DFT results

compound, space group, case, method, remark, result
"AlN (wurtzite), O content 6.25% of anion sites, compensating cation vacancies 2.08% of cation sites", -, "(0001) film at +2% biaxial strain, Al47N45O3 cell, uniform polarization reversal through the layered hexagonal structure", r2SCAN+rVV10, this method missed its lab check; real films switch at far lower fields, "theoretical intrinsic coercivity from the steepest slope of the polarization-reversal path, forward 28.9 MV/cm; intrinsic switching field from the maximum slope of the energy path, backward 28.9 MV/cm"
OH-terminated m-ZrO2(-111) (4.5 bridging OH nm⁻²), -, "C atom (bonded to H, 2 C and Ru; one of 5 alike) of intact adsorbed RuCpEt(CO)2, adsorbate coverage of 0.75 per nm²", r2SCAN on r2SCAN+rVV10 geometries, -, "C Bader charge (ground state) -0.21 e; Bader charge on C in the core-hole state, including the charge of the hole -1.23 e; Bader electrons gained by the adsorbate upon core-hole creation (overestimates the charge transfer) 0.08; initial-state C 1s CLS range over like atoms (max − min) 0.34 eV"
*Ir(CH2CHCH2)(CO)3 → *Ir(CH2CCH2)(CO)3 + *H on Ir(211) predosed with oxygen to 7.7 atoms nm⁻², -, slab cell with a surface area of 1.82 nm², harmonic transition-state theory on RPBE//rev-vdW-DF2, "an adsorbed state may be short-lived; it may split as it lands; the barrier may be too high, as the path starts above the reactants' lowest state; may be too fast, as any rise to the separated fragments isn't counted; the reactant is unbound in this method, so this means little", log10 of the forward rate constant in s⁻¹ at 200 °C 2.8; log10 of the forward rate constant in s⁻¹ at 300 °C 4.6; log10 of the forward rate constant in s⁻¹ at 400 °C 5.8
α-tin monoxide, -, "H interstitial defect complexed with N on the O site (H_{i}–N_{O}), charge 0, atom: Sn with 1 N at 2.18 Å and 3 O at 2.18 to 2.28 Å, 2.2 Å from the defect", r2SCAN ΔSCF, "such values missed their lab check, which had only other elements", change in tin 3d binding energy from its perfect-crystal value -0.26 eV; Sn 3d initial-state CLS vs. defect-free bulk -0.19 eV; ΔEB(Sn 3d) due to final-state effects (vs. the pristine host) -0.07 eV
MgO, Fm-3m, "N on O's site next to Ti on Mg's site, charge -1, spin 1, about C2 symmetry, nucleus: O with 6 Mg at 2.06 to 2.14 Å, 4.71 Å from the atom with the most spin, mean of 2 alike", r2SCAN on HSE06 geometries, -, ¹⁷O quadrupole coupling constant 0.45 MHz; net spin within the atom's Voronoi cell 0.002 electrons
reaction Mo(acac)3(g) + 15/16 Si2H6(g) → Mo(s) + 15/8 SiH3OC(CH3)(CHC(CH3)(O))(g) + 9/16 CH2CCHCCH(g) + 9/16 CH3CHO(g) + 27/16 HCHO(g), -, acac: acetylacetonate, optB88-vdW//rev-vdW-DF2, "this method missed its lab check, putting depositions too far uphill", ΔE_rxn (electronic) 4.82 eV; ΔG at 200 °C with each gas at 1 bar 2.23 eV; ΔG at 300 °C with each gas at 1 bar 1.74 eV; ΔG at 400 °C with each gas at 1 bar 1.26 eV
amorphous SiO2 with free OH at a surface density of 1.4 groups/nm², -, "one impact of a neutral 25 eV Xe atom, 0° off-normal, 0 K slab, initial line of flight 0.34 Å from O (z = 0.6 Å) and 1.46 Å from Si (z = 1.2 Å), depth z positive into the slab from the outermost host atom", r2SCAN molecular dynamics, "the total energy wasn't well conserved; one trajectory, not a mean; a learned potential made the glass", ΔPE at 64.3 fs 11.00 eV; ΔPE at 85.3 fs 14.58 eV; ΔPE at 176.8 fs 11.45 eV; ΔPE at 295.3 fs 9.94 eV; ΔPE at 416.8 fs 6.56 eV; ΔPE at 578.8 fs 4.57 eV
"step HBr* → Br* + H* on HfSi(210) (Si termination, axes b < c < a)", -, -, harmonic transition-state theory on r2SCAN+rVV10//rev-vdW-DF2, the same calculation in rev-vdW-DF2 missed its lab check on barriers; the saddle is mainly another motion than the bond's breaking, "log10 of the forward rate constant in s⁻¹ at 200 °C 12.9; log10 of the forward rate constant in s⁻¹ at 300 °C 12.9; log10 of the forward rate constant in s⁻¹ at 400 °C 12.9; log10 of the reverse rate constant in s⁻¹ at 300 °C, per site at unit coverages -0.1; log10 of the reaction probability per gas-surface collision at 300 °C 0.0"
cubic zinc selenide, -, "Se interstitial (Se_{i}), lowest-energy configuration for each charge state", DFT-HSE06, not checked against measurements, "hydrostatic strain-induced shift in formation energy for charge state q = +1 at ΔV/V = -1.5%, with EF at the valence band maximum 194 meV; hydrostatic strain-induced shift in formation energy for charge state q = +1 at ΔV/V = +1.5%, with EF at the valence band maximum -188 meV; strain-induced change in formation energy of the defect in charge state +1 with the Fermi level at the valence band maximum, most favourable orientation, (001) biaxial strain of -2% 194 meV; strain-induced change in formation energy of the defect in charge state +1 with the Fermi level at the valence band maximum, most favourable orientation, (001) biaxial strain of +2% -236 meV; ΔE_form (-1% strain, uniaxial stress ∥ [110], q = +1, EF at VBM, most stable orientation) 71 meV; ΔE_form (+1% strain, uniaxial stress ∥ [110], q = +1, EF at VBM, most stable orientation) -65 meV"
bare amorphous Al2O3, -, "Si atom (bonded to 3 C and Cl) of intact adsorbed SiMe3Cl, coverage 0.90 per nm²", PBEsol ΔSCF on r2SCAN+rVV10 geometries, "not checked against measurements; one small patch, and a learned potential made the glass; at best metastable, as a reacted form is lower", Si 2p3/2 XPS chemical shift vs. Si bonded to 3 C and one Cl in gas-phase TMCS 0.48 eV
an extra Bi atom in amorphous Ta50C25N25, -, "relaxed from the largest voids, mean over sites", DFT-r2SCAN, "not checked against measurements; a learned potential made the glass; an estimate, as the glass settled further at some sites", solution energy referenced to bulk Bi 2.95 eV
β-Si3N4(0001) with NH2 and NH coverages of 6.0 and 6.0 nm⁻², -, "band of the Si-N stretch of NH2 bonded to Hf and Si (one mode per cell) at the reacting site after the step N-Hf(NH2)(NEtMe)2* + NH3 → N-Hf(NH2)2(NEtMe)* + HNEtMe (earlier: Hf(NEtMe)4 binds at N-H and loses NEtMe as HNEtMe, then NH3 replaces the grafted group's NEtMe with NH2, releasing HNEtMe), 1.5 nm² per periodic cell", rev-vdW-DF2, such values missed their lab check in r2SCAN+rVV10; the product may have lower forms, harm. freq. 769 cm^-1
copper, "Fm-3m, #225", "cleavage fracture on a (100) plane decorated with Cr_Cu substitutional defects, chromium sheet concentration 3.92/nm², equivalent to 1 in every 4 primitive planar cells, neutral supercell, split at an interlayer distance of 1.79 Å and then relaxed, Cr on the exposed face", DFT-r2SCAN, -, workfunction (of the face with Cr) 4.3 eV
zirconium disilicide, "Cmcm, #63", "vacancy-mediated W diffusion, on Zr's site, paired with a Zr vacancy, axes c < a < b", RPBE on r2SCAN geometries, the same calculation in r2SCAN missed its lab check; an upper bound, activation energy of diffusion at a fixed vacancy concentration 4.11 eV
CH2C(CH2)NCH* → CH2C(CH2)N* + CH* on the Ni/Si-terminated NiSi(010) surface (b < a < c), -, -, harmonic transition-state theory on rev-vdW-DF2, this method missed its lab check on barriers; the saddle has no imaginary mode on a rigid slab, "log10 of the forward rate constant in s⁻¹ at 200 °C 1.7; log10 of the forward rate constant in s⁻¹ at 300 °C 3.8; log10 of the forward rate constant in s⁻¹ at 400 °C 5.2; log10 of the reverse rate constant in s⁻¹ at 300 °C, per site at unit coverages -1.7"
hafnium nitride, "Fm-3m, #225", "free-standing (110) nanofilm (thickness 0.64 nm), 4-layer slab", PBEsol on rescaled r2SCAN geometries, functionals differ widely on its moments; a lower magnetic state may have been missed, maximum magnetic moment per atomic site 0.00 μB